We ran DFT (LDA) on Ge- and Ti-codoped o-Hf0.5Zr0.5O2 (Pca2₁), Ge at 6.25% and Ti at 6.25% of the cation sublattice (stress-free, one quasi-random Hf14Zr14Ge2Ti2O64 cell, uniform polarization reversal through the tetragonal structure) (remark: not checked against measurements) and found that its polarization reversal barrier is 32.4 meV per formula unit, its ΔE between final and initial polarization states, E_final − E_initial, with dopants kept on their original sites is 8.3 meV per formula unit and its c-axis spontaneous polarization, half the polarization change on switching is 48.4 μC/cm².
We ran DFT-HSE06 on Al on N's site in wurtzite AlN (P63mc) (net spin 1 μB at charge -1 and 0 μB at charge -2) (remark: such values missed their lab check) and found that its spectral width of the emission at T = 0 K (h⁺ capture, initial q = -2) is 0.48 eV.
We ran DFT-r2SCAN on a Si dangling bond (backed by three Si) near the interface of HfO2 on Si(001) (0.7 Å into the Si from interface 2, the lower (001) face of Si against HfO2, total charge 0, reaction: Si• + HF → Si-F + H) (remark: one path at one site in one model; the released atom ends up bonded, not free; more than one step, with one saddle converged; the reactants have a lower arrangement; a carrier stays in the bands, so the reacting atoms have another charge; only H's modes are counted; not checked against measurements) and found that its ZPE correction to the forward barrier (H) is -0.137 eV, its ZPE correction to Ea,fwd with D in place of H is -0.097 eV, its ΔZPE‡_rev (H) is -0.081 eV, its ΔZPE of the reverse barrier with deuterium is -0.057 eV, its reaction ZPE change, products minus reactants, with ¹H is -0.056 eV and its ΔZPE of reaction for D is -0.039 eV.
When a Si dangling bond (backed by three Si, a centre of the Pb family) near the interface of HfO2/SiO2/Si(110) (0.8 Å into the Si from interface 4, the lower (110) face of Si against SiO2, total charge 0, reaction: Si• + H2 → Si-H + H) is calculated with HISS (remark: one path at one site in one model; the released atom ends up bonded, not free; the same calculation in HSE06 missed its lab check), the energy barrier from the initial state to the transition state is 0.80 eV, the ETS − EFS is 0.85 eV and the reaction energy (negative = exothermic) is -0.05 eV.
When a free-standing (101) film of 6 cation layers cut from tetragonal (P42/nmc) Hf0.5Zr0.5O2 (indexed on a 3.6 × 3.6 × 5.2 Å cell, Hf and Zr in alternate planes, with 2 H2O taken up on each face, doped with 2 La for Hf and 1 O vacancy per 45 Å² cell, dopants in the outermost cation layer at the face with the higher vacuum level before doping) is calculated with r2SCAN+rVV10 (remark: not checked against measurements; includes a lasting rearrangement of the host), the ΔE_sol(La) (hex. La2O3 in, monoclinic HfO2 out) is -0.644 eV per La.
We ran G0W0@ωB97X-D3(BJ)//ωB97X-D3(BJ) on gaseous Y(NEtMe)2(OH) (name: bis(ethylmethylamido)(hydroxo)yttrium) (remark: not checked against measurements) and found that its binding energy of occupied level 19 counted down from the HOMO, degenerate levels counted once is 28.2 eV and its binding energy of occupied level 20 counted down from the HOMO, degenerate levels counted once is 31.6 eV.
We ran r2SCAN+rVV10 on rev-vdW-DF2 geometries on an ordered monolayer of the alcohol C10H5F17O (R-OH → RO* + ½ H2, R = 1H,1H,2H,2H-perfluorodecyl) on clean W(110) (2.36 molecules per nm², 1 per cell) (remark: this kind of calculation missed its lab check; such changes were mostly too negative) and found that its ΔΦ is -0.94 eV.
When a near-interface C_Si defect in SiO2/4H-SiC(11-20) (0.6 Å into the amorphous SiO2 from interface 2, at a site bonded to 1 C + 3 O) is calculated with TASK (remark: one site in one model; involves a charge that breaks a bond of the interface's own; its depth differs with its charge; the same calculation in HSE06 missed its lab check), the (-1/-2) charge transition level above the VBM of 4H-SiC is 2.12 eV.
When Ba replacing Zn in ZnO (neutral, 1e20 defects/cm³, averaged over directions) is calculated with r2SCAN + T-matrix and Boltzmann transport (remark: this method missed its lab check; may not be converged in the phonon mesh), the phonon thermal conductivity at 200 K is 35.3 W/m·K, the phonon thermal conductivity at 400 K is 19.8 W/m·K and the phonon thermal conductivity at 600 K is 13.6 W/m·K.
When C on O's site next to Nb on Zr's site in monoclinic ZrO2 (P21/c) (charge -2, spin 1/2, on the O site with 4 Zr at a mean 2.21 Å, about C1 symmetry, nucleus: Zr with 7 O at 2.06 to 2.27 Å, 3.46 Å from the atom with the most spin) is calculated with DFT-HSE06 (remark: not checked against measurements), the ⁹¹Zr quadrupole coupling constant CQ is -21.3 MHz and the asymmetry parameter of the electric-field-gradient (EFG) tensor is 0.02.
When a loss peak (mostly the bend of OH bonded to Hf and Si) in the infrared difference spectrum (after less before, reacting groups only, field normal to the surface, 20 cm-1 line width) of the step O-HfBr3* + H → O-HfBr2* + HBr (earlier: HfBr4 binds at O-H and loses Br as HBr) on α-cristobalite SiO2(101) surface with 4.9 single silanol groups per nm² (1.6 nm² cell) is calculated with r2SCAN+rVV10 (remark: such values missed their lab check in r2SCAN+rVV10; the product may have lower forms), the harmonic wavenumber is 1150 cm^-1.
We ran r2SCAN+rVV10 on WF6 on the fluorinated α-Al2O3 (0001) face with 5.1 on-top F and 5.1 bridging F per square nanometre (coverage 0.73 per nm², intact) (remark: not checked against measurements) and found that its adsorption energy (negative if bound) is -0.72 eV.
When Mg on Ti's site next to Mg on Ti's site in rutile TiO2 (P42/mnm) (charge -1, spin 1/2, about C1 symmetry, nucleus: O with 1 O at 1.32 Å, 2 Mg at 2.03 to 2.25 Å and 1 Ti at 2.56 Å, 1.32 Å from the atom with the most spin) is calculated with DD-PBE0 on HSE06 geometries (remark: this charge is never the stable one; the sign means little, as η is near 1), the eQV_zz/h at the ¹⁷O nucleus is 15.6 MHz.
We ran r2SCAN+rVV10 on a surface O atom (bonded to O and 3 Hf; 2.5 Å below the adsorbate-free surface's top heavy atom; one of 2 alike) beside reacted XeF2 (split into Xe (with no bond to the surface) and 2 × F (on Hf)) on hydroxyl-covered m-HfO2(-111) with terminal OH at 2.3/nm², bridging OH at 2.3/nm² and H2O at 2.3/nm² (coverage 0.76 per nm²) (remark: other products may be lower) and found that its d_O-O is 1.48 Å, its shortest O–Hf bond length is 2.17 Å and its distance from O to its farthest bonded Hf neighbor is 2.60 Å.
We ran RPBE//rev-vdW-DF2 on AlI3 adsorbed on the mixed aluminum/rhodium-terminated (110) face of RhAl already covered with 3.0 CH2CHCH2 species per square nanometer (1.01 nm² cell) (remark: the same calculation in rev-vdW-DF2 missed its lab check on clean surfaces; an adsorbed state may be short-lived; it may split as it lands) and found that its change in adsorption energy relative to the clean surface (positive = weaker binding) is 1.20 eV.
We ran DFT-PBEsol on the band of the scissor of CH2 bonded to C and three Ru (one mode per cell) at the reacting site before the step Et* → CH2=CH2* + H* (earlier: Et is adsorbed alone) on clean Ru(0001) (1.0 nm² cell) (remark: not checked against measurements) and found that its infrared intensity per cell for polarization perpendicular to the surface is 0.1 km/mol.